Computed values

At the r²SCAN+rVV10 level, Au6Sn7Si3P12 in Cmm2 shows an average volume per atom of 20.9 Å^3/atom.
At the r²SCAN0 level, La2W3O12 in P-1 shows an average volume per atom of 18.5 Å^3/atom.
According to r²SCAN, CrN in P-6m2 has a net magnetization of 0.00 μB per atom.
At the r²SCAN+U level, SrCo2(AsO4)2 in P-1 shows a net magnetization of 0.00 μB per atom.
According to r²SCAN, the (10-11) surface of Sc2WB6 in P6/mmm has a surface energy σ of 3.01 J/m².
At the HSE level, B3 BeTe (temperature: 300) shows a lattice contribution to the thermal conductivity at 300 K, maximum over all directions (Boltzmann transport, HSE06) of 87.16 W/(m·K), an average lattice thermal conductivity without isotope scattering at 300 K from the Boltzmann transport equation using HSE06 of 189.99 W/(m·K), a 4ph share of the total scattering rate of heat-carrying phonons at 300 K (HSE06 phonon BTE) of 10.4 %, a cutoff MFP giving half of the total lattice thermal conductivity at 300 K by the BTE with the HSE06 hybrid functional of 186.3 nm, a κph(300 K) along a from HSE06 Boltzmann transport calculations of 87.16 W/(m·K) and a bb component of the lattice thermal conductivity tensor at 300 K (BTE with HSE06 force constants) of 87.16 W/(m·K).
According to r²SCAN+rVV10, the (102) face of KAuH3 in P4/mbm has a surface energy σ of 0.33 J/m².
At the r²SCAN with independent particles and G0W0's gap, where absorption reaches 1 per μm level, Sn13O24 in P42/m (gap: G0W0, wavelength: 589, thickness: 500) (remark: by direct transitions alone, 1.76 eV above the indirect gap) shows a threshold energy hν for an absorption coefficient of 1 per micron of 3.22 eV.